Calculated properties

Q: What does PET-MAD-S 1.6 (machine-learned potential) give for In<sub>2</sub>Ga<sub>4</sub>AlP<sub>7</sub> [Imm2]?
A: The bulk modulus is 74 GPa.

Task: estimate the hybrid DFT (HSE06) result for inverse perovskite Sc<sub>3</sub>InN (-3% uniaxial strain along [111]).
Answer: density of states within about 0.2 eV of the Fermi level 0.391 states/eV per atom, energy relative to the unstrained cell 11.65 meV/atom and uniaxial stress, positive in tension -7.176 GPa

Q: What does DFT (PBEsol) give for Li<sub>4</sub>HfPtO<sub>6</sub> [C2]?
A: The energy of formation is -2.10 eV per atom.

Task: estimate the LDA (VWN) result for ScPdCu [Cmcm].
Answer: density of states within about 0.2 eV of the Fermi level 0.715 states/eV per atom

Q: What does rev-vdW-DF2 give for Nb2H [C2/m]?
A: The volume is 12.8 Å³ per atom.

Task: estimate the DFT (r2SCAN) result for HP-bismuth oxide (-0.8% biaxial strain in the (10-10) plane).
Answer: lattice constant c 6.038 Å, density 9.765 g/cm³, mean distance to the nearest neighbour 2.123 Å, shortest distance from Bi to its first shell of neighbours 2.117 Å, longest distance from Bi to its first shell of neighbours 2.413 Å and strain normal to the (10-10) plane 0.357 %
In experiments on unstrained Bi2O3 (α, P21/c), the density is 9.4 g/cm³ (X-ray density).

Task: estimate the DFT-LDA result for HfNb<sub>3</sub>CN<sub>3</sub> [Pm-3m].
Answer: density of states within about 0.2 eV of the Fermi level 0.460 states/eV per atom, shear modulus (Hill average) 172.8 GPa, Young's modulus (Hill average) 442.5 GPa, elastic constant C11 695.1 GPa, elastic constant C12 155.3 GPa and elastic constant C44 127.3 GPa

Task: estimate the DFT (PBEsol) result for CaNb2O6 [C2/m].
Answer: bulk modulus 101 GPa

Task: estimate the vdW-DF2 result for LiTlS [P4/nmm].
Answer: elastic Debye temperature 132.6 K

Q: What does DFT (r2SCAN) give for Li3PTeSe3 [Cm] (+0.75% biaxial strain in the (100) plane)?
A: The energy relative to the unstrained cell is 0.455 meV/atom and the mean in-plane stress, positive in tension is 0.391 GPa.

Q: What does DFT (PBEsol) give for CdAl5 [P-1]?
A: The bulk modulus is 75 GPa.

Q: What does hybrid DFT (HSE06) give for MgIn3 [Fmmm]?
A: The theoretical band gap is 0.00 eV.

Q: What does DFT (r2SCAN) give for Cs2GeF4Br2 [I4/mmm]?
A: The mean electron mass is 0.65 electron masses.

Q: What does MACE-MPA-0 (machine-learned potential) give for CsKPdO<sub>2</sub> [C2/m]?
A: The lowest optical phonon at the zone centre (negative if imaginary) is 45.82 cm⁻¹.

Task: estimate the DFT (r2SCAN) result for ordered AgSi<sub>0.5</sub>Sn<sub>0.5</sub> [P4/mmm].
Answer: density of states within about 0.2 eV of the Fermi level 0.330 states/eV per atom, Drude plasma energy (mean over directions) 8.647 eV, Drude plasma energy (in the basal plane) 9.134 eV, Drude plasma energy (along c) 7.579 eV, resistivity times mean free path, ρλ (mean over directions) 8.901 10⁻¹⁶ Ω m² and resistivity times mean free path, ρλ (in the basal plane) 7.926 10⁻¹⁶ Ω m²

Task: estimate the SevenNet-0 (machine-learned potential) result for SrMgAu<sub>2</sub>In<sub>2</sub> [P-3m1].
Answer: volume 24.8 Å³ per atom